Relaxed structures from a DFT study of Ni on In's site in InAl3P4 (P-43m)

They can include metastable forms and reference structures, such as a clean host or a free molecule. Learned potentials proposed many of the starting structures, and made any amorphous part.

A periodic cell (Al18In5NiP24, charge +1, net moment 2 μB), relaxed in DD-RSH-CAM with forces of up to 0.15 eV/Å left:
48
Lattice="-5.5794 -5.5794 5.5794 -5.5794 5.5794 5.5794 -5.5794 0 -11.1589" pbc="T T T"
P -7.045 1.464 -7.033
Al -8.346 -2.774 -5.636
In -5.57 0 -5.583
Al -8.378 2.821 -5.593
P -9.673 -4.121 -4.143
P -7.046 -1.464 -4.139
P -9.696 1.468 -4.149
Al -11.125 2.846 -2.855
Al -11.201 -2.8 -2.807
Al -8.374 0.003 -2.807
Al -2.804 -0.033 -2.762
Al -5.576 2.776 -2.783
P -7.042 -4.134 -1.471
P -9.689 -1.488 -1.486
P -4.163 -1.469 -1.455
P -12.594 1.494 -1.519
P -9.694 4.132 -1.466
P -15.314 -1.367 -1.4
P -7.041 1.439 -1.449
Al -8.37 -2.815 0.004
Ni -16.664 0.02 0.019
In -11.15 0.011 -0.044
In -5.591 -0.009 0.036
Al -8.368 2.783 -0.004
P -12.585 -1.463 1.433
P -1.442 -1.335 1.352
P -9.699 1.445 1.446
P -9.692 -4.136 1.475
P -7.042 -1.503 1.495
P -4.157 1.485 1.497
P -7.048 4.138 1.457
Al -5.554 -2.838 2.826
Al -13.921 -0.04 2.774
Al -8.372 -0.009 2.796
Al -2.796 0.027 2.774
Al -11.171 2.777 2.772
Al -5.614 2.837 2.828
P -9.687 -1.479 4.13
P -4.121 -1.449 4.106
P -7.049 1.463 4.124
P -7.023 -4.222 4.232
Al -8.38 -2.807 5.617
In -11.151 -0.011 5.575
In -5.582 0.008 5.569
Al -8.369 2.818 5.557
P -7.041 -1.449 7.033
P -9.689 1.465 7.03
Al -8.369 0.007 8.367

A periodic cell (Al18In5NiP24, net moment 3 μB), relaxed in DD-RSH-CAM with forces of up to 0.17 eV/Å left:
48
Lattice="-5.5794 -5.5794 5.5794 -5.5794 5.5794 5.5794 -5.5794 0 -11.1589" pbc="T T T"
Al -8.334 -0.006 -8.387
P -9.675 -1.447 -7.034
P -7.039 1.475 -7.034
Al -8.386 -2.819 -5.567
In -11.155 0.002 -5.58
In -5.588 -0.004 -5.59
Al -8.401 2.827 -5.597
P -9.78 -4.185 -4.21
P -7.039 -1.467 -4.129
P -12.605 -1.447 -4.102
P -9.697 1.465 -4.125
Al -11.134 -2.82 -2.816
Al -13.969 -0.014 -2.763
Al -8.366 -0.004 -2.796
Al -2.793 -0.048 -2.789
Al -11.164 2.826 -2.831
Al -5.58 2.79 -2.79
P -7.049 -4.132 -1.478
P -9.695 -1.467 -1.464
P -12.617 1.476 -1.479
P -7.035 1.452 -1.455
P -9.7 4.125 -1.469
P -4.131 -1.474 -1.448
Al -8.362 -2.799 -0.004
In -11.167 0.003 -0.027
In -5.572 0.002 0.01
Al -8.371 2.789 -0.006
P -1.4 -1.366 1.373
P -9.689 -4.13 1.468
P -12.615 -1.455 1.451
P -7.028 -1.48 1.478
P -9.697 1.442 1.45
P -4.128 1.46 1.487
P -7.027 4.114 1.452
Al -13.984 0.009 2.744
Al -5.515 -2.794 2.796
Al -8.356 0.002 2.802
Al -11.161 2.779 2.781
Al -5.559 2.822 2.828
P -7.043 -4.122 4.124
P -9.685 -1.472 4.13
P -7.03 1.464 4.128
Ni -5.583 -5.562 5.566
Al -8.368 -2.786 5.635
In -11.163 0.004 5.57
Al -8.335 2.815 5.594
P -9.68 1.455 7.023
P -9.778 -1.367 9.767

A periodic cell (Al18In5NiP24, charge -1, net moment 2 μB), relaxed in DD-RSH-CAM:
48
Lattice="-5.5794 -5.5794 5.5794 -5.5794 5.5794 5.5794 -5.5794 0 -11.1589" pbc="T T T"
Al -8.327 -0.029 -8.404
P -9.689 -1.451 -7.045
P -7.046 1.456 -7.037
P -9.755 4.179 -6.946
Al -8.415 -2.83 -5.561
In -5.594 -0.008 -5.587
Al -8.388 2.808 -5.595
P -9.786 -4.215 -4.201
P -12.514 4.205 -4.2
P -7.053 -1.469 -4.125
P -9.7 1.456 -4.122
Al -11.148 -2.835 -2.831
Al -5.587 -2.783 -2.78
Al -8.374 -0.002 -2.787
Al -2.774 0.027 -2.755
Al -11.181 2.816 -2.822
Al -13.979 -0.02 -2.749
P -7.051 -4.127 -1.459
P -9.711 -1.473 -1.471
P -12.621 1.472 -1.466
P -9.701 4.118 -1.461
P -4.111 -1.465 -1.447
P -7.034 1.455 -1.446
Al -8.373 -2.783 0.003
In -11.169 0.002 -0.022
In -5.563 -0.001 0.015
Al -8.367 2.801 0.01
P -9.707 -4.129 1.458
P -12.618 -1.452 1.457
P -7.032 -1.454 1.465
P -9.711 1.458 1.456
P -4.121 1.464 1.479
P -7.035 4.131 1.478
Al -11.159 -2.781 2.792
Al -5.59 -2.806 2.821
Al -13.987 0.021 2.755
Al -8.369 0.008 2.796
Al -5.551 2.821 2.835
P -9.703 -1.449 4.134
P -7.038 1.465 4.131
P -7.015 -4.139 4.17
Ni -5.604 -5.55 5.516
Al -8.359 -2.802 5.581
In -11.159 0.013 5.592
In -5.579 -0.01 5.58
Al -8.327 2.822 5.625
P -7.048 -1.454 7.05
P -9.694 1.467 7.047
